Computed values

Within HSE06 ΔSCF, an O atom (bonded to 2 Al at 1.80 to 1.88 Å, 1 Ga at 1.86 Å and 1 Zn at 1.99 Å; 4.6 Å from the defect's centre; 0.1 Å into the amorphous Al2O3 from the interface) at an O vacancy (charge +2; 0.2 Å into the amorphous InGa3Zn2O8 from the interface) in a stack of amorphous Al2O3/amorphous InGa3Zn2O8 heterostructure (remark: atoms' shifts narrowly missed their lab check; one small model of the interface; includes a wider rearrangement of the stack) is found to have a core-level O 1s binding-energy shift (relative to the mean line inside the amorphous Al2O3 without the defect) of 0.92 eV.
Au_Ti in tetragonal O3SrTi (I4/mcm, No. 140) (charge -3, atom: O with 1 Ti at 1.86 Å, 1 Au at 1.98 Å and 2 Sr at 2.36 to 2.45 Å, 2.0 Å from the defect) was studied in PBEsol ΔSCF on r²SCAN geometries (remark: such values missed their lab check), where its core-level O 1s binding-energy shift (relative to the same site in the perfect crystal) equals 0.21 eV and its core-level O 1s binding-energy shift (relative to the mean over O's sites in the perfect crystal) equals 0.21 eV.
Within r²SCAN ΔSCF, an O atom (of a hydroxyl; neighbours Zn at 1.96 Å (which has 5 O), Zn at 2.08 Å (4 O); H at 0.970 Å; 0.97 Å from the defect) at interstitial H (charge -1; as a hydroxyl; nearest metals Ga at 2.5 Å, Zn at 2.6 Å, Zn at 2.8 Å, Zn at 2.8 Å and Ga at 3.1 Å) in amorphous gallium-zinc oxide (1:1 Ga:Zn) (remark: a learned potential made the glass; metals trap two of the electrons; includes a lasting rearrangement of the glass; without the cell's charged background, about 0.2 eV higher per unit of positive charge) is found to have a core-level O 1s binding-energy shift (relative to its element's mean in the defect-free film) of 0.03 eV.
Within HSE06 ΔSCF, an O atom (bonded to 2 Si at 1.61 to 1.63 Å with an angle of 171°; 2.7 Å from the defect's centre; 1.4 Å into the amorphous SiO2 from the interface at the C face (000-1) of 4H-SiC) at a C dangling bond (backed by three Si) with added F (charge 0; 0.2 Å into the 4H-SiC from the interface at the C face (000-1) of 4H-SiC) in a stack of nitrided SiO2 on the (0001) and (000-1) faces of 4H-SiC (remark: atoms' shifts narrowly missed their lab check; one small model of the interface) is found to have a core-level O 1s binding-energy shift (relative to the mean line inside the amorphous SiO2 without the defect) of -0.57 eV.
Within PBEsol ΔSCF on r²SCAN+rVV10 geometries, an O atom (bonded to 3 Pt of the surface) of reacted N2O (split into N2 (on Pt) and O (on Pt)) on clean Pt(111) surface (θ = 0.94 nm⁻²) (remark: not checked against measurements; other products may be lower) is found to have a core-level O 1s binding-energy shift (relative to O bonded to N in gaseous N2O, after adding the adsorbate-free surface's work function) of -5.67 eV.
Within PBEsol ΔSCF on r²SCAN geometries, Vac_O–Li_Ga in monoclinic Ga2O3 (charge 0, on the O site with 3 Ga at 1.84 to 1.94 Å and the Ga site with 4 O at 1.84 to 1.87 Å, atom: O with 2 Ga at 1.78 to 1.85 Å and 1 Li at 1.79 Å, 1.8 Å from the defect) (remark: such values missed their lab check) is found to have a core-level O 1s binding-energy shift (relative to the same site in the perfect crystal) of -1.26 eV and a core-level O 1s binding-energy shift (relative to the mean over O's sites in the perfect crystal) of -1.15 eV.
Within HSE06 ΔSCF on r²SCAN geometries, an O atom (neighbours In at 2.07 Å (which has 5 O), In at 2.10 Å (5 O), In at 2.12 Å (6 O), Zn at 2.19 Å (4 O)) in amorphous In-Zn oxide (In:Zn = 5:1) (defect-free, quenched sample 4) (remark: not checked against measurements; a learned potential made the glass) is found to have a core-level O 1s binding-energy shift (relative to its element's mean in the defect-free film) of 0.44 eV.
An O atom (neighbours Ga at 1.86 Å (which has 4 O), Ga at 1.87 Å (4 O), In at 2.10 Å (4 O)) in amorphous indium-gallium oxide (1:2 In:Ga) (defect-free quenched configuration #7) was studied in HSE06 ΔSCF on r²SCAN geometries (remark: not checked against measurements; a learned potential made the glass), where its core-level O 1s binding-energy shift (relative to its element's mean in the defect-free film) equals 0.09 eV.
The O atom (of those within 4 Å) whose 1s level changes most at an O vacancy holding one H (charge +1) in amorphous mixed oxide of indium, gallium and zinc in the atomic proportions 2:1:1 was studied in r²SCAN ΔSCF (remark: not checked against measurements; a learned potential made the glass; without the cell's charged background, about 0.2 eV higher per unit of positive charge; some sites include a lasting rearrangement of the glass), where its core-level O 1s binding-energy shift (relative to its element's mean in the defect-free film, mean over 24 sites) equals 0.26 eV, its core-level O 1s binding-energy shift (relative to its element's mean in the defect-free film, lowest of 24 sites) equals -0.53 eV, its core-level O 1s binding-energy shift (relative to its element's mean in the defect-free film, highest of 24 sites) equals 0.87 eV and its core-level O 1s binding-energy shift (relative to its element's mean in the defect-free film, mean over the 5 sites where it's bonded to 3 In and 1 Ga) equals 0.47 eV.
Within r²SCAN ΔSCF on r²SCAN+rVV10 geometries, an O atom (bonded to C and Si, and to Mo of the surface; one of 2 alike) of intact adsorbed Si(OEt)4 on Mo(110), with half a layer of O in threefold hollows (2×1) (coverage 0.89 per nm²) (remark: not checked against measurements; at best metastable, as a reacted form is lower) is found to have a core-level O 1s binding-energy shift (relative to O bonded to C and Si in gaseous Si(OEt)4, after adding the adsorbate-free surface's work function) of 0.31 eV, an initial-state part of the O 1s shift (relative to O bonded to C and Si in gaseous Si(OEt)4, after adding the adsorbate-free surface's work function) of 2.62 eV and a final-state (screening) part of the O 1s shift (relative to O bonded to C and Si in gaseous Si(OEt)4, after adding the adsorbate-free surface's work function) of -2.31 eV.
Within PBEsol ΔSCF on r²SCAN+rVV10 geometries, an O atom (bonded to H and C, and to Zr of the surface; donating an H bond to O) of intact adsorbed CF3COOH on ZrO2(-111) (monoclinic, clean surface) (θ = 0.75 nm⁻²) (remark: not checked against measurements; at best metastable, as a reacted form is lower; a bond of the surface opens) is found to have a core-level O 1s binding-energy shift (relative to O bonded to H and C in gaseous CF3COOH) of -3.37 eV.
Within r²SCAN ΔSCF on HSE06 geometries, an O atom (bonded to 3 Ga at 1.83 to 1.93 Å; 5.0 Å from the defect's centre; 5.7 Å into the β-Ga2O3 from the interface) at an O vacancy with added 2 H (charge +2; 2.4 Å into the β-Ga2O3 from the interface) in a stack of a-Al2O3/β-Ga2O3(-201) (remark: atoms' shifts narrowly missed their lab check; one small model of the interface; the glass has partly ordered) is found to have a core-level O 1s binding-energy shift (relative to the mean line inside the β-Ga2O3 without the defect) of 0.71 eV.
Within HSE06 ΔSCF on r²SCAN+rVV10 geometries, a surface O atom (bonded to H and 2 La; accepting an H bond from O, donating an H bond to O; 0.4 Å below the adsorbate-free surface's top heavy atom) beside the adsorbed product of the step OH* + H2O2 → OOH* + H2O on La2O3(0001) (hexagonal, hydroxylated, 10.0 OH/nm²) (θ = 0.83 nm⁻²) (remark: its lab check passed, but had no case like this; one of several forms of this termination; the surface is metastable, as it has a lower form; the substrate's O line converged slowly; the product may have lower forms; a little less sure, as it converged slowly) is found to have a core-level O 1s binding-energy shift (relative to the substrate's own line) of 2.37 eV.
An O atom (bonded to 4 Hf at 2.11 to 2.19 Å; 3.1 Å from the defect's centre; 2.7 Å into the monoclinic HfO2 from the interface) at an O vacancy (charge -2; 3.5 Å into the monoclinic HfO2 from the interface) in a stack of monoclinic HfO2(001) film on an amorphous SiO2 substrate was studied in r²SCAN ΔSCF on HSE06 geometries (remark: atoms' shifts narrowly missed their lab check; one small model of the interface), where its core-level O 1s binding-energy shift (relative to the mean line inside the monoclinic HfO2 without the defect) equals -0.11 eV.
An O atom (bonded to 1 Si at 1.59 Å and 1 Hf at 2.08 Å with an angle of 143°; 3.4 Å from the defect's centre; 1.0 Å into the amorphous HfO2 from the interface) at a Si dangling bond (backed by two Si and one O) with P in place of the Si (charge -2; 0.4 Å into the Si from the interface) in a stack of HfO2-on-silicon system with (001) substrate orientation was studied in PBEsol ΔSCF on HSE06 geometries (remark: atoms' shifts narrowly missed their lab check; one small model of the interface; includes a wider rearrangement of the stack), where its core-level O 1s binding-energy shift (relative to the same atom without the defect) equals -1.75 eV, its initial-state part of the O 1s shift (relative to the same atom without the defect) equals -1.65 eV and its final-state (screening) part of the O 1s shift (relative to the same atom without the defect) equals -0.10 eV.
F_i–Ba_Hf in monoclinic HfO2 (P21/c, No. 14) (charge -1, on the O site with 3 Hf at 2.04 to 2.14 Å, atom: O with 1 O at 1.49 Å, 3 Hf at 2.11 to 2.84 Å and 1 Ba at 2.70 Å, part of the defect) was studied in HSE06 ΔSCF on r²SCAN geometries (remark: such values missed their lab check), where its core-level O 1s binding-energy shift (relative to the mean over O's sites in the perfect crystal) equals 1.97 eV.
Within LAK ΔSCF on r²SCAN geometries, an O atom (bonded to 2 Al at 1.70 to 1.74 Å with an angle of 126°; 4.0 Å into the amorphous Al2O3 from the electrode's outer plane) in a stack of TaN(001)–amorphous Al2O3–TaN(001) junction (remark: atoms' shifts narrowly missed their lab check; one small model of the interface; the stack has a lower, rebuilt form; the shift's zero is unsure by a few tenths of an eV) is found to have a core-level O 1s binding-energy shift (relative to the mean line 3 to 5.5 Å from the metal in the amorphous Al2O3) of -0.83 eV.
An O atom (in OH; bonded to H, and to 4 Cu of the surface; one of 2 alike) of reacted H2O2 (split into 2 × OH (on Cu)) on clean Cu(100) surface (θ = 0.99 nm⁻²) was studied in PBEsol ΔSCF on r²SCAN+rVV10 geometries (remark: not checked against measurements; other products may be lower), where its core-level O 1s binding-energy shift (relative to O bonded to H and O in gaseous H2O2, after adding the adsorbate-free surface's work function) equals -4.78 eV.
Within PBEsol ΔSCF on r²SCAN geometries, N on O's site next to a vacancy of O in α-SnO (P4/nmm) (charge +1, atom: O with 4 Sn at 2.15 to 2.42 Å, 2.4 Å from the defect) (remark: such values missed their lab check) is found to have a core-level O 1s binding-energy shift (relative to the perfect crystal) of 0.18 eV.
Within PBEsol ΔSCF on r²SCAN geometries, Y_Al–Mg_Al in sapphire (Al2O3) (charge -1, atom: O with 2 Al at 1.79 to 1.87 Å, 1 Mg at 1.97 Å and 1 Y at 2.23 Å, 2.0 Å from the defect) (remark: such values missed their lab check) is found to have a core-level O 1s binding-energy shift (relative to the perfect crystal) of -1.25 eV.
An O atom (in a molecule with no bond to the surface; bonded to C; accepting 2 H bonds from O) of intact adsorbed HCHO on amorphous SiO2 surface with OH at an areal density of 4.1 nm⁻² (θ = 0.69 nm⁻²) was studied in r²SCAN ΔSCF on r²SCAN+rVV10 geometries (remark: not checked against measurements; one small patch, and a learned potential made the glass; the surface is metastable, as it has a lower form; at best metastable, as a reacted form is lower; less sure, as electrons probably drifted into a level that the hole pulls down), where its core-level O 1s binding-energy shift (relative to O bonded to C in gaseous HCHO) equals 0.15 eV and its final-state (screening) part of the O 1s shift (relative to O bonded to C in gaseous HCHO) equals -1.43 eV.
An O atom (neighbours In at 2.00 Å (which has 5 O), In at 2.04 Å (5 O), In at 2.10 Å (5 O); 2.44 Å from the defect) at an O vacancy holding two H (charge 0; as two H on metals; the missing O was bonded to 1 In, 1 Ga and 2 Zn; nearest metals Ga at 1.6 Å, Zn at 1.9 Å, In at 2.5 Å, Zn at 2.7 Å and Zn at 3.4 Å) in amorphous In-Ga-Zn oxide (In:Ga:Zn = 4:2:3) was studied in LAK ΔSCF on r²SCAN geometries (remark: not checked against measurements; a learned potential made the glass), where its core-level O 1s binding-energy shift (relative to its element's mean in the defect-free film) equals -0.55 eV.
An O atom (neighbours Ga at 1.81 Å (which has 4 O), Ga at 1.84 Å (5 O), Zn at 2.06 Å (4 O); 3.53 Å from the defect) at an O vacancy (charge 0; the missing O was bonded to 2 Ga and 1 Zn; nearest metals Ga at 1.4 Å, Ga at 1.6 Å, Zn at 2.4 Å, Ga at 3.1 Å and Ga at 3.3 Å) in amorphous gallium-zinc oxide (2:1 Ga:Zn) was studied in HSE06 ΔSCF on r²SCAN geometries (remark: not checked against measurements; a learned potential made the glass), where its core-level O 1s binding-energy shift (relative to its element's mean in the defect-free film) equals -0.50 eV.
Within LAK ΔSCF on r²SCAN geometries, an O atom (of a hydroxyl; neighbours In at 2.15 Å (which has 6 O), In at 2.16 Å (5 O); H at 0.978 Å; 0.98 Å from the defect) at interstitial H (charge -1; as a hydroxyl; nearest metals In at 2.6 Å, In at 2.7 Å, In at 2.8 Å, Zn at 3.2 Å and In at 3.2 Å) in amorphous mixed oxide of indium, gallium and zinc in the atomic proportions 4:1:1 (remark: a learned potential made the glass; it may ionize in a larger cell; metals trap two of the electrons, and in HSE06 such forms are almost never as stable as charge +1; without the cell's charged background, about 0.2 eV higher per unit of positive charge) is found to have a core-level O 1s binding-energy shift (relative to its element's mean in the defect-free film) of 1.44 eV.